## ZrCu7Al5 (Cm), neutral Zr-on-Al antisite (next to 5 Al, 8 Cu and 1 Zr), 26-atom cell, from the pure elements
r2SCAN-L results
remark: doubtful: it includes the strain energy of another functional's geometry
defect formation energy: 0.9 eV

## Hg<sub>2</sub>GeSiP<sub>4</sub> (I-4)
GW (G0W0@HSE06) results
theoretical band gap: 1.6 eV

## Ga<sub>5</sub>NPAs<sub>3</sub>(010) (Cm), 5.7 Å thick layer
HSEsol results
theoretical band gap: 1.4 eV

## TaNi<sub>3</sub>Pd<sub>3</sub>Al (Fmm2)
PET-OMat-S (machine-learned potential) results
bulk modulus: 187 GPa